Simulation summary

* Ta2NbSi6 (tantalum niobium silicide) (C222, no. 21), (001)-oriented surface, 6.6 Å thick: GGA-PBE density of states within about 0.2 eV of the Fermi level 0.870 states/eV per atom